TaRu2RhAl2 [P4mm], neutral Rh-on-Ru antisite (site 2 of 4), 48-atom cell, from the pure elements / DFT-PBEsol / formation energy: -0.39 eV
monoclinic Ca$_{2}$Ge$_{3}$O$_{8}$ [#12] / DFT-HSE06 / theoretical energy band gap: 5.09 eV
2H-WS2 [P63/mmc], Se substituting for S, 1 in 16 / MACE-MPA-0 (machine-learned potential) (remark: doubtful: it includes the strain energy of another functional's geometry) / substitutional energy: 0.48 eV
monoclinic Pt$_{5}$Ge [#12], neutral vacant Pt site (VPt) (next to 2 Ge and 10 Pt), 36-atom supercell / r2SCAN+SOC / density of states N(E) averaged over approximately E$_{F}$ ± 0.4 eV: 0.698 states/eV per atom
cubic Laves phase TiCo$_{2}$, substitutional Sb on the Co site (SbCo), 1 in every 16 substituted / DFT-HSE06 / density of states N(E) averaged over approximately E$_{F}$ ± 0.4 eV: 0.841 states/eV per atom
Ru2Co2PtAl5 [P4mm], neutral Al vacancy (site 2 of 5), 40-atom cell / BEEF-vdW (remark: doubtful) / total spin magnetic moment of the cell: 0.001 μ_B
tetragonal Sr$_{2}$VInAl$_{2}$S$_{8}$ [#111] / vdW-DF / magnetic moment per atom: 0.14 μ_B/atom
tetragonal HfZrPd$_{2}$Cu$_{2}$Al$_{2}$ [#115], neutral vacant Hf site (VHf), pure-element reservoirs, 32-atom supercell / DFT-PBEsol / formation energy: 1.72 eV
orthorhombic Sr$_{2}$MgAu$_{4}$In$_{3}$ [#21], substitutional Cd on the Au site (CdAu) (site 1 of 3), 1 in every 12 substituted / DFT-r2SCAN / substitutional energy: 0.47 eV
(11-20) rhombohedral ordered Cd$_{0.6}$Hg$_{0.4}$Se surface [#160], t$_{film}$ = 8.6 Å / PET-OMat-S (machine-learned potential) / surface energy γ: 0.20 J/m²
(11-20) trigonal Rb$_{2}$NaIrCl$_{6}$ surface [#164], t$_{film}$ = 14.0 Å / DFT-HSE06 / theoretical minimum direct energy gap: 3.420 eV
trigonal ZrTi$_{4}$NbN$_{6}$ [#156], neutral vacant N site (VN) (site 3 of 6), 48-atom supercell / DFT-HSE06 (remark: doubtful: the cells may differ in a second way, such as a distortion that only some of them made, so their differences needn't come from the stated change) / density of states N(E) averaged over approximately E$_{F}$ ± 0.4 eV: 0.320 states/eV per atom